Simulation summary

According to GFN1-xTB (tight binding), Y3Si6N11 (P4bm) (+1.5% biaxial strain in the (001) plane) (remark: doubtful) has a hole mass (harmonic mean over directions) of 4.180 m_e.

At the r²SCAN level, MgSnP2 (R3m) (remark: doubtful: the gap is so narrow that the bands may be crossed or inverted) shows a calculated band gap of 0.0 eV.